Simulation summary

DFT-r2SCAN gives Mn3Al10 in P63/mmc an intermediate-to-maximum principal plasma frequency ratio of 1, a fraction of incident solar radiation absorbed by a flat surface of 38 %, a visible light transmittance of a film 10 nm thick of 15 %, a −ε1/ε2 at 250 nm of 0.83, a reflectivity at 250 nm of 64 % and a polarization contrast in reflectance at 250 nm of 0 points. DFT-r2SCAN predicts that AlSiCN in Pmc2_1, no. 26 has a computed minimum vertical gap between the valence and conduction bands of 2.53 eV.